Relaxed structures from a DFT study of Ba on Hf's site next to W on Hf's site in HfO2 (P21/c)

They can include metastable forms and reference structures, such as a clean host or a free molecule. Learned potentials proposed many of the starting structures, and made any amorphous part.

A periodic cell (BaHf46O96W), relaxed in r2SCAN:
144
Lattice="-4.2421 10.3633 -5.2226 4.2421 10.3633 5.2226 11.0983 -5.1817 -5.2226" pbc="T T T"
Hf 7.755 7.624 -8.931
O 6.061 6.554 -8.114
O 6.433 3.699 -7.97
O 6.643 9.175 -7.745
O 8.411 1.771 -7.023
O 3.373 6.919 -7.014
O 8.446 7.295 -7.026
Hf 5.011 2.777 -6.764
Hf 5.143 7.949 -6.749
Hf -0.025 7.991 -6.734
Ba 7.513 5.202 -6.464
Hf 7.273 0.181 -6.321
Hf 2.191 5.399 -6.324
Hf 2.207 10.562 -6.292
Hf 7.324 10.591 -6.315
O 9.117 9.647 -6.097
O 9.041 -0.827 -6.041
O 3.899 4.334 -6.05
O -1.188 9.502 -6.007
O 3.925 9.479 -6.031
O 9.544 4.198 -5.743
O 10.864 -3.829 -5.389
O 5.704 1.251 -5.35
O 10.898 1.422 -5.326
O 0.621 6.523 -5.342
O 10.828 6.518 -5.296
O 0.621 11.693 -5.323
O 5.716 11.688 -5.329
O 10.853 11.713 -5.327
O 5.695 6.586 -5.195
O 1.115 9.031 -5.08
O 6.276 9.052 -5.124
O 6.055 3.674 -5.048
O 8.05 0.917 -4.44
O 2.906 6.021 -4.4
O -2.208 11.218 -4.357
O 2.939 11.215 -4.412
O 8.027 11.214 -4.389
Hf 4.662 10.121 -4.152
Hf 9.731 15.338 -4.163
Hf 9.752 -0.187 -4.12
Hf 4.659 4.966 -4.141
O 8.357 5.958 -4.144
Hf 9.753 10.128 -4.148
Hf -0.471 10.158 -4.116
W 9.82 4.871 -4.014
Hf 6.794 2.322 -3.707
Hf 12.053 2.384 -3.663
Hf 1.785 7.552 -3.707
Hf 6.847 7.552 -3.688
Hf 12.007 7.56 -3.717
Hf 1.754 12.728 -3.697
Hf 6.83 12.73 -3.698
Hf 11.917 12.721 -3.745
O 8.612 8.581 -3.47
O -1.544 13.819 -3.529
O 8.553 -1.658 -3.412
O 3.483 3.447 -3.411
O 8.651 3.498 -3.448
O 3.492 8.623 -3.42
O -1.729 8.707 -3.358
O 3.485 13.79 -3.446
O 8.417 13.893 -3.423
O 10.488 6.323 -2.772
O 5.286 1.245 -2.725
O 10.412 1.3 -2.718
O 0.201 6.407 -2.742
O 5.292 6.411 -2.673
O 10.394 11.522 -2.723
O 0.169 11.612 -2.702
O 5.265 11.577 -2.715
O 5.303 16.803 -2.732
O 5.78 -1.252 -2.483
O 0.696 3.926 -2.495
O 5.816 3.915 -2.488
O 10.806 3.937 -2.451
O 10.898 9.037 -2.49
O 5.819 9.062 -2.529
O 0.726 14.316 -2.515
O 5.75 14.283 -2.491
O 0.655 9.074 -2.448
O 2.508 1.74 -1.778
O 7.603 1.725 -1.813
O 12.707 1.804 -1.761
O 2.485 6.928 -1.788
O 7.593 6.916 -1.788
O 12.719 6.928 -1.796
O 2.478 12.086 -1.804
O 7.564 12.068 -1.8
O 2.501 17.279 -1.791
Hf -0.89 7.83 -1.638
Hf -0.888 2.823 -1.526
Hf 4.224 2.818 -1.514
Hf 9.315 2.772 -1.462
Hf 4.216 7.98 -1.514
Hf 9.306 7.987 -1.522
Hf -0.876 13.213 -1.547
Hf 4.209 13.15 -1.527
Hf 1.323 0.231 -1.087
Hf 1.355 5.388 -1.074
Hf 6.427 5.39 -1.078
Hf 11.557 5.419 -1.062
Hf 6.414 10.557 -1.092
Hf 1.333 15.765 -1.081
Hf 1.309 10.58 -1.047
O 8.15 4.315 -0.825
O 13.261 4.332 -0.828
O 3.085 4.366 -0.843
O 3.053 9.504 -0.813
O 8.153 9.479 -0.826
O 3.051 14.676 -0.824
O 4.867 6.533 -0.093
O 9.952 6.517 -0.144
O 4.883 11.695 -0.122
O 5.37 3.844 0.106
O 10.44 3.838 0.113
O 0.237 3.9 0.108
O 5.368 9.027 0.094
O 10.465 9.018 0.115
O 0.265 14.223 0.117
O 5.358 14.197 0.108
O 0.257 19.411 0.051
O 0.508 9.267 0.49
O 2.081 6.045 0.829
O 7.163 6.032 0.828
O 12.25 6.069 0.797
O 7.17 11.208 0.811
O 2.155 11.324 0.782
O 2.087 16.417 0.815
Hf 3.828 4.987 1.09
Hf 8.886 4.964 1.091
Hf 8.885 10.132 1.087
Hf 3.809 10.166 1.079
Hf 3.796 15.306 1.064
Hf 6.002 7.563 1.53
Hf 11.116 7.576 1.542
Hf 6.015 12.741 1.526
O 2.698 8.622 1.816
O 7.731 8.618 1.796
O 2.615 13.84 1.805
O 4.436 6.454 2.522
O 4.443 11.634 2.486
O 4.973 9.132 2.709
Hf 3.388 8.01 3.699

A periodic cell (BaHf46O96W, charge -1, net moment 1 μB), relaxed in r2SCAN:
144
Lattice="-4.2421 10.3633 -5.2226 4.2421 10.3633 5.2226 11.0983 -5.1817 -5.2226" pbc="T T T"
Hf 7.753 7.556 -8.934
O 6.165 6.434 -7.963
O 6.685 3.925 -7.777
O 6.683 9.097 -7.713
O 8.498 6.908 -7.055
O 3.36 6.901 -7.016
O 8.45 1.782 -6.941
Hf 5.068 2.808 -6.758
Hf 0.005 8.023 -6.753
Hf 5.058 8.024 -6.754
Hf 7.196 5.455 -6.394
Hf 7.321 0.153 -6.325
Hf 2.154 5.403 -6.316
Hf 2.2 10.641 -6.313
Hf 7.324 10.571 -6.305
O 9.125 -0.858 -6.162
O 3.766 4.253 -6.029
O 8.975 4.338 -6.006
O -1.181 9.519 -6.028
O 3.913 9.503 -6.025
O 9.023 9.468 -6.017
O 5.647 1.238 -5.489
O 10.807 6.519 -5.358
O 10.868 11.683 -5.356
O 10.861 -3.859 -5.334
O 10.839 1.365 -5.309
O 6.041 4.086 -5.33
O 0.589 6.534 -5.32
O 5.727 6.609 -5.344
O 0.612 11.725 -5.285
O 5.796 11.696 -5.266
O 1.115 9.04 -5.107
O 6.23 9.082 -5.101
O 6.209 14.218 -5.008
O 8.068 6.157 -4.499
O 8.024 0.484 -4.438
W 9.696 5.139 -4.356
O 2.885 6.063 -4.409
O -2.177 11.219 -4.404
O 8.088 11.239 -4.413
O 2.876 11.174 -4.313
Hf 9.792 -0.26 -4.158
Hf 9.789 15.309 -4.155
Hf 4.582 4.995 -4.141
Hf 9.789 10.136 -4.137
Hf -0.448 10.16 -4.132
Hf 4.625 10.16 -4.118
Ba 7.126 2.563 -3.814
Hf 12.002 7.536 -3.692
Hf 1.736 7.576 -3.698
Hf 6.827 7.629 -3.701
Hf 1.747 12.75 -3.692
Hf 6.879 12.715 -3.658
Hf 11.99 12.737 -3.699
Hf 11.967 2.402 -3.645
O 8.67 -1.851 -3.474
O 3.46 3.443 -3.442
O -1.617 8.634 -3.399
O 3.475 8.626 -3.429
O 8.589 8.653 -3.41
O -1.627 13.83 -3.435
O 3.474 13.81 -3.42
O 8.6 13.806 -3.424
O 9.109 3.899 -3.241
O 10.428 6.334 -2.783
O 5.273 6.529 -2.762
O 10.448 11.606 -2.772
O 10.377 1.253 -2.707
O 0.162 6.45 -2.701
O 0.181 11.618 -2.703
O 5.273 11.622 -2.702
O 5.289 16.813 -2.729
O 5.198 1.195 -2.611
O 5.853 -1.267 -2.514
O 0.683 3.935 -2.51
O 0.682 9.107 -2.476
O 5.784 9.129 -2.5
O 10.907 9.05 -2.511
O 0.673 14.309 -2.499
O 5.76 14.291 -2.477
O 5.615 4.104 -2.439
O 11.214 3.708 -2.195
O 12.814 1.622 -1.832
O 2.455 1.762 -1.78
O 2.48 6.923 -1.795
O 7.607 6.88 -1.846
O 12.725 6.901 -1.802
O 2.464 12.137 -1.754
O 7.593 12.068 -1.8
O 2.506 17.304 -1.776
Hf -0.897 13.202 -1.558
O 7.732 1.729 -1.528
Hf -0.861 2.78 -1.547
Hf 4.227 2.805 -1.533
Hf -0.885 7.964 -1.521
Hf 4.215 7.979 -1.533
Hf 9.316 7.963 -1.521
Hf 4.217 13.171 -1.507
Hf 9.436 2.82 -1.361
Hf 1.335 0.212 -1.091
Hf 1.326 5.399 -1.071
Hf 6.424 5.418 -1.077
Hf 11.589 5.356 -1.087
Hf 1.351 10.58 -1.097
Hf 6.442 10.566 -1.061
Hf 1.342 15.772 -1.093
O 3.034 4.332 -0.81
O 8.154 4.327 -0.793
O 13.362 4.327 -0.809
O 8.119 9.432 -0.794
O 3.053 9.518 -0.837
O 3.061 14.716 -0.825
O 4.86 6.525 -0.122
O 9.985 6.482 -0.134
O 4.859 11.692 -0.104
O 0.279 3.825 0.094
O 5.354 3.856 0.133
O 5.345 9.024 0.111
O 10.458 8.971 0.08
O 0.257 14.186 0.101
O 5.327 14.205 0.122
O 0.292 19.365 0.101
O 0.19 9.106 0.156
O 12.29 5.994 0.822
O 2.051 6.053 0.812
O 7.172 6.069 0.828
O 2.042 11.196 0.807
O 7.175 11.215 0.822
O 2.049 16.381 0.851
Hf 3.783 4.989 1.073
Hf 8.879 4.974 1.111
Hf 3.787 10.139 1.087
Hf 8.957 10.191 1.094
Hf 3.784 15.324 1.098
Hf 11.125 7.538 1.506
Hf 6.029 7.585 1.534
Hf 6.002 12.733 1.518
O 2.64 13.758 1.746
O 2.64 8.612 1.779
O 7.743 8.667 1.816
O 4.467 6.446 2.483
O 4.424 11.599 2.489
O 4.937 9.111 2.717
Hf 3.377 7.966 3.683

A periodic cell (BaHf46O96W, charge -2, net moment 2 μB), relaxed in r2SCAN:
144
Lattice="-4.2421 10.3633 -5.2226 4.2421 10.3633 5.2226 11.0983 -5.1817 -5.2226" pbc="T T T"
Hf 7.767 7.537 -8.919
O 6.168 6.41 -7.936
O 6.647 3.9 -7.792
O 6.669 9.07 -7.716
O 8.502 6.905 -7.079
O 8.487 1.705 -7.028
O 3.311 6.919 -7.018
Hf 5.106 2.824 -6.754
Hf -0.021 7.978 -6.752
Hf 5.068 7.98 -6.745
W 7.228 5.419 -6.383
Hf 7.325 0.225 -6.305
O 8.862 4.324 -6.327
Hf 2.185 5.387 -6.294
Hf 2.16 10.555 -6.306
Hf 7.326 10.566 -6.318
O -1.161 9.53 -6.084
O 9.044 -0.88 -6.04
O 3.881 4.286 -6.022
O 3.906 9.505 -6.041
O 9.041 9.488 -6.02
O 5.473 6.501 -5.399
O 10.882 -3.851 -5.313
O 5.723 1.333 -5.343
O 10.795 1.317 -5.313
O 0.61 6.519 -5.325
O 0.615 11.705 -5.336
O 5.734 11.674 -5.321
O 10.859 11.721 -5.334
O 6.259 3.864 -5.152
O 1.117 9.009 -5.128
O 6.212 9.04 -5.112
O 7.724 6.285 -4.72
O 7.971 0.729 -4.361
O 2.885 6.002 -4.37
O -2.162 11.208 -4.424
O 2.896 11.183 -4.374
O 8.049 11.236 -4.416
Hf 4.67 4.988 -4.162
Hf 9.767 -0.236 -4.126
Hf -0.447 10.144 -4.145
Hf 4.632 10.16 -4.135
Hf 9.788 10.164 -4.119
Hf 9.796 15.3 -4.142
Ba 9.624 5.124 -4.02
Hf 6.858 2.332 -3.678
Hf 11.948 2.407 -3.7
Hf 1.75 7.559 -3.692
Hf 6.824 7.645 -3.677
Hf 12.067 7.592 -3.685
Hf 1.752 12.734 -3.703
Hf 6.87 12.734 -3.691
Hf 12.002 12.742 -3.709
O -1.575 8.569 -3.512
O -1.619 13.823 -3.463
O 8.605 -1.782 -3.443
O 8.623 3.076 -3.401
O 3.511 3.437 -3.434
O 3.497 8.604 -3.442
O 8.612 8.649 -3.399
O 3.481 13.81 -3.444
O 8.572 13.832 -3.413
O 0.194 11.619 -2.753
O 5.26 1.228 -2.712
O 10.436 1.191 -2.694
O 0.182 6.451 -2.703
O 5.306 6.454 -2.71
O 5.292 11.632 -2.724
O 10.401 11.651 -2.73
O 5.268 16.783 -2.705
O 0.69 9.131 -2.552
O 5.792 -1.271 -2.516
O 0.72 3.948 -2.495
O 5.815 3.934 -2.523
O 10.643 6.663 -2.481
O 5.761 9.147 -2.479
O 10.928 9.181 -2.497
O 0.685 14.29 -2.505
O 5.782 14.287 -2.475
O 11.03 3.798 -2.313
O 7.691 6.841 -1.882
O 12.778 1.671 -1.816
O 2.497 1.765 -1.774
O 12.909 6.828 -1.797
O 2.484 6.941 -1.782
O 2.515 12.097 -1.815
O 7.614 12.087 -1.792
O 2.493 17.282 -1.794
O 7.526 1.722 -1.694
Hf -0.84 2.809 -1.504
Hf 4.226 2.822 -1.529
Hf 9.326 2.751 -1.508
Hf -0.915 8.045 -1.528
Hf 4.207 7.997 -1.513
Hf 9.377 8.002 -1.503
Hf -0.892 13.178 -1.541
Hf 4.214 13.171 -1.524
Hf 1.342 0.214 -1.095
Hf 1.305 5.429 -1.07
Hf 6.453 5.399 -1.104
Hf 11.597 5.396 -1.053
Hf 1.327 10.578 -1.089
Hf 6.434 10.599 -1.074
Hf 1.321 15.754 -1.079
O 8.188 4.329 -0.856
O 13.313 4.29 -0.787
O 3.059 4.356 -0.836
O 3.098 9.545 -0.833
O 8.138 9.499 -0.805
O 3.054 14.691 -0.818
O -0.041 11.883 -0.19
O 4.872 6.524 -0.119
O 9.965 6.499 -0.053
O 4.873 11.712 -0.107
O 0.368 8.943 -0.02
O 0.265 3.851 0.121
O 5.364 3.855 0.097
O 5.372 9.023 0.119
O 10.46 9.007 0.106
O 5.348 14.211 0.123
O 0.27 14.297 0.146
O 0.289 19.393 0.091
O 10.457 3.843 0.175
O 7.177 6.048 0.786
O 12.307 6.034 0.829
O 2.058 6.063 0.809
O 2.094 11.215 0.83
O 7.168 11.218 0.834
O 2.069 16.394 0.813
Hf 3.778 4.98 1.069
Hf 8.907 4.96 1.09
Hf 3.797 10.148 1.095
Hf 8.896 10.139 1.081
Hf 3.805 15.353 1.096
Hf 11.101 7.537 1.53
Hf 6.005 7.553 1.519
Hf 6.017 12.756 1.53
O 2.624 8.627 1.786
O 7.733 8.616 1.785
O 2.668 13.832 1.81
O 4.442 6.429 2.489
O 4.476 11.617 2.499
O 4.935 9.103 2.715
Hf 3.357 7.975 3.681
